| Crystal | Space group | Functional | Result |
|---|---|---|---|
| NbW2Ir3 | P4/mmm | r2SCAN | avg. Bader vol. (Nb) 12.8 Å^3; avg. Bader vol. (W) 13.0 Å^3; avg. Bader vol. (Ir) 17.4 Å^3 |
| V(OH)F | P212121 | r2SCAN+U | avg. Bader vol. (V) 10.3 Å^3; avg. Bader vol. (O) 13.7 Å^3; avg. Bader vol. (H) 1.7 Å^3; avg. Bader vol. (F) 12.4 Å^3 |
| W11MoO36 | Pmmm | r2SCAN | avg. Bader vol. (W) 8.6 Å^3; avg. Bader vol. (Mo) 8.5 Å^3; avg. Bader vol. (O) 14.5 Å^3 |
| PdSeIBr | P-1 | r2SCAN+rVV10 | avg. Bader vol. (Pd) 18.4 Å^3; avg. Bader vol. (Se) 22.6 Å^3; avg. Bader vol. (I) 35.8 Å^3; avg. Bader vol. (Br) 33.4 Å^3 |
| Cd2SnBr6 | C2/m | r2SCAN+rVV10 | avg. Bader vol. (Cd) 17.1 Å^3; avg. Bader vol. (Sn) 23.2 Å^3; avg. Bader vol. (Br) 36.0 Å^3 |
| Mn4O7F | P1 | r2SCAN+U | avg. Bader vol. (Mn) 6.9 Å^3; avg. Bader vol. (O) 11.0 Å^3; avg. Bader vol. (F) 10.4 Å^3 |
| GeAs2Te4 | R-3m | r2SCAN+rVV10 | avg. Bader vol. (Ge) 19.5 Å^3; avg. Bader vol. (As) 20.9 Å^3; avg. Bader vol. (Te) 32.8 Å^3 |
| GdZnSbO | P4/nmm | r2SCAN | avg. Bader vol. (Gd) 16.5 Å^3; avg. Bader vol. (Zn) 15.3 Å^3; avg. Bader vol. (Sb) 34.3 Å^3; avg. Bader vol. (O) 13.3 Å^3 |
| MnZn5 | Amm2 | r2SCAN | avg. Bader vol. (Mn) 13.0 Å^3; avg. Bader vol. (Zn) 14.3 Å^3 |
| La2Y2Pt3 | I213 | r2SCAN | avg. Bader vol. (La) 22.3 Å^3; avg. Bader vol. (Y) 16.4 Å^3; avg. Bader vol. (Pt) 33.7 Å^3 |
| SrLa7Cu3ZnO16 | P1 | r2SCAN | avg. Bader vol. (Sr) 16.0 Å^3; avg. Bader vol. (La) 18.0 Å^3; avg. Bader vol. (Cu) 8.2 Å^3; avg. Bader vol. (Zn) 7.9 Å^3; avg. Bader vol. (O) 12.8 Å^3 |
| NiRh2Sn4 | C2/m | r2SCAN | avg. Bader vol. (Ni) 14.7 Å^3; avg. Bader vol. (Rh) 19.3 Å^3; avg. Bader vol. (Sn) 20.6 Å^3 |
| Li2PtIn | F-43m | r2SCAN | avg. Bader vol. (Li) 3.5 Å^3; avg. Bader vol. (Pt) 33.1 Å^3; avg. Bader vol. (In) 23.1 Å^3 |
| In6Bi | R-3 | r2SCAN | avg. Bader vol. (In) 27.0 Å^3; avg. Bader vol. (Bi) 33.0 Å^3 |
| Ca2AgO2(AsO4) | Cmc21 | r2SCAN | avg. Bader vol. (Ag) 16.5 Å^3; avg. Bader vol. (Ca) 12.2 Å^3; avg. Bader vol. (As) 8.0 Å^3; avg. Bader vol. (O) 16.0 Å^3 |
| TlGaCl4 | Pnma | r2SCAN+rVV10 | avg. Bader vol. (Tl) 32.8 Å^3; avg. Bader vol. (Ga) 10.6 Å^3; avg. Bader vol. (Cl) 31.8 Å^3 |
| Tl2SnCl2F4 | C2/m | r2SCAN+rVV10 | avg. Bader vol. (Tl) 28.0 Å^3; avg. Bader vol. (Sn) 10.2 Å^3; avg. Bader vol. (Cl) 27.5 Å^3; avg. Bader vol. (F) 15.4 Å^3 |
| Ti6VNi5 | P2/m | r2SCAN | avg. Bader vol. (Ti) 10.6 Å^3; avg. Bader vol. (V) 14.7 Å^3; avg. Bader vol. (Ni) 17.3 Å^3 |
| Ni3InAs | Pbcm | r2SCAN | avg. Bader vol. (Ni) 11.6 Å^3; avg. Bader vol. (In) 18.0 Å^3; avg. Bader vol. (As) 15.5 Å^3 |
| MgAg2Ga | P4/mmm | r2SCAN | avg. Bader vol. (Mg) 6.0 Å^3; avg. Bader vol. (Ag) 21.9 Å^3; avg. Bader vol. (Ga) 19.2 Å^3 |
| Sc5Ni2Te | I4/mcm | r2SCAN | avg. Bader vol. (Sc) 13.9 Å^3; avg. Bader vol. (Ni) 25.9 Å^3; avg. Bader vol. (Te) 37.8 Å^3 |
| C16H18N4O4 | P-1 | r2SCAN+rVV10 | avg. Bader vol. (C) 8.9 Å^3; avg. Bader vol. (H) 5.7 Å^3; avg. Bader vol. (O) 17.7 Å^3; avg. Bader vol. (N) 13.6 Å^3 |
| Fr2RbBiCl6 | P21/c | r2SCAN+rVV10 | avg. Bader vol. (Fr) 45.2 Å^3; avg. Bader vol. (Rb) 27.0 Å^3; avg. Bader vol. (Bi) 19.9 Å^3; avg. Bader vol. (Cl) 37.0 Å^3 |
| perovskite CeFeO3 | - | r2SCAN+U | avg. Bader vol. (Ce) 16.9 Å^3; avg. Bader vol. (Fe) 7.3 Å^3; avg. Bader vol. (O) 12.1 Å^3 |
| BaCaInGa | F-43m | r2SCAN | avg. Bader vol. (Ba) 28.6 Å^3; avg. Bader vol. (Ca) 17.0 Å^3; avg. Bader vol. (In) 42.6 Å^3; avg. Bader vol. (Ga) 38.1 Å^3 |
| Y3Cu4Ga2 | C2/m | r2SCAN | avg. Bader vol. (Y) 15.8 Å^3; avg. Bader vol. (Cu) 19.6 Å^3; avg. Bader vol. (Ga) 21.5 Å^3 |
| CaVSb2O8 | Cmmm | r2SCAN+U | avg. Bader vol. (Ca) 10.7 Å^3; avg. Bader vol. (V) 7.1 Å^3; avg. Bader vol. (Sb) 9.3 Å^3; avg. Bader vol. (O) 13.2 Å^3 |
| Ag4Zn5Ga | P4/mmm | r2SCAN | avg. Bader vol. (Ag) 17.6 Å^3; avg. Bader vol. (Zn) 13.8 Å^3; avg. Bader vol. (Ga) 17.2 Å^3 |
| Sr3Te2O9 | P63/mmc | r2SCAN | avg. Bader vol. (Sr) 16.9 Å^3; avg. Bader vol. (Te) 8.8 Å^3; avg. Bader vol. (O) 13.9 Å^3 |
| Mn8N | I4/mmm | r2SCAN | avg. Bader vol. (Mn) 14.1 Å^3; avg. Bader vol. (N) 9.9 Å^3 |
| ZnNiSnF6 | P312 | r2SCAN+U | avg. Bader vol. (Zn) 8.6 Å^3; avg. Bader vol. (Ni) 8.8 Å^3; avg. Bader vol. (Sn) 20.0 Å^3; avg. Bader vol. (F) 14.5 Å^3 |
| Ba2Ca3Si4 | C2/m | r2SCAN | avg. Bader vol. (Ba) 31.1 Å^3; avg. Bader vol. (Ca) 16.6 Å^3; avg. Bader vol. (Si) 38.6 Å^3 |